First-principles data

1. HfO$_2$/SiO$_2$ (IL)/Si(110), Hf atom (bonded to 6 O at 1.86 to 2.57 Å; 2.5 Å from the defect's centre; 2.2 Å into the amorphous HfO2 from the SiO2/HfO2 interface nearest the channel's lower face) at interstitial H (charge +1; 1.2 Å into the amorphous HfO2 from the SiO2/HfO2 interface nearest the channel's lower face) in a stack: DFT-HSE06 (remark: one small model of the interface) intrinsic-atomic-orbital (IAO) charge of Hf (ground state) 1.56 e